First-principles data

At the r²SCAN+rVV10 level, ordered Hg0.2Cd0.8Te [R3m] shows a mean Bader basin volume V_Bader of Hg of 29.9 Å^3, a mean Bader basin volume V_Bader of Cd of 24.6 Å^3 and a mean Bader basin volume V_Bader of Te of 43.6 Å^3.